Computed values

Q: What does HSEsol give for Ti$_{5}$VPd$_{3}$ [No. 42] (remark: doubtful: it includes the strain energy of another functional's geometry)?
A: The mixing energy relative to Ti$_{2}$Pd and V$_{2}$Pd in the I4/mmm structure is 6.644 meV per atom.